Calculated properties

compound	case	functional	remark	segregation energy at the most stable site, relative to a substitutional site in bulk Mo (negative = favorable segregation) [eV]
Ge in bcc Mo at the Σ = 3 symmetric tilt boundary, GB plane (112), rotation axis [1-10]	areal solute density 1/0.73 nm⁻²	RPBE	the same calculation in r2SCAN missed its lab check	-0.24